Calculations on Ba2GaSbS5 (Pnma, No. 62) with r2SCAN+rVV10 yield a magnetization M of 0.00 μ_B/atom.
With r²SCAN, we obtain for Zr2TiN2 (R-3m, No. 166) a V/N of 13.4 Å³/atom.
With derived from the RPA on the volume (on r2SCAN's orbitals), we obtain for Mg3V2O8 (Cmce, No. 64) a mass density ρ within the random phase approximation (RPA) of 3.499 g/cm^3. Experimentally, it has a density of 3.473 g/cm³ (orthorhombic, calculated crystallographic density).
Calculations on Y2CSe (P6_3/mmc, No. 194) with r²SCAN yield a modulus of rigidity (G) of 73 GPa and a Young's modulus of 177 GPa.
With diffusion Monte Carlo on cohesion (with LDA's fixed nodes, against r2SCAN), we obtain for LiSrP (P6_3/mmc, No. 194) a DMC correction to the cohesive energy of -0.04 eV per atom.
With r²SCAN, we obtain for Sc4Te5Se (C2/m) a formation energy of -1.48 eV per atom.
With r²SCAN, we obtain for Ti3GeC (Cmcm) a modulus of rigidity (G) of 106 GPa and a Young's modulus of 262 GPa.
With ab initio molecular dynamics (r2SCAN+rVV10, at a learned potential's melting point), we obtain for Nd3Ni2Al5 (P4/mbm, No. 127) a solid-phase volume V_s at the calculated T_m (AIMD) of 20.85 Å³/atom.
With GGA-PBEsol, we obtain for RhGe (Pnma, No. 62) a bulk modulus B of 177 GPa.
With PET-OMat corrected by r2SCAN, we obtain for TbPO4 (P21/c) a maximum minus minimum axial CTE (300–1200 K, MD with a DFT-corrected MLIP) of 2.5 ppm/°C and a magnitude of the average coefficient of linear thermal expansion between 300 and 1200 K of 11.11 ppm/°C.
Calculations on LaIn5 (Cmmm) with r²SCAN yield a density ρ of 7.39 g/cm^3, a formation energy ΔE_cp relative to the most competing phases of 48 meV/atom, an E_coh per atom of 3.01 eV per atom and a density of states at the Fermi energy of 0.37 per eV per atom.
With HSE, we obtain for Na2ZrTeO6 (R-3, No. 148) a formation energy of -2.10 eV per atom.
Calculations on perovskite DyGaO3 with r2SCAN+U yield a V/N of 10.9 Å³/atom.
Calculations on RbDy2Ag3Te5 (Cmcm, No. 63) with r2SCAN+rVV10 yield a bulk modulus B of 37 GPa.
With r2SCAN+DMFT at 600 K with a fixed double counting, we obtain for Mn3Co4Ge (I4/mmm, No. 139) a relative DMFT spectral weight of the magnetic ions at the poorer gap edge (taken as 0 for no gap or a gap set by a wide band) of 0.00 %.
With r²SCAN, we obtain for Y2NiZn16 (R3m, No. 160) a formation energy of -0.28 eV per atom.